Calculated properties

## 2H-SiC (thickness 10 µm, doping 3e15 cm⁻³)
DFT (PBEsol) results
energy above the binaries: 0.6 meV per atom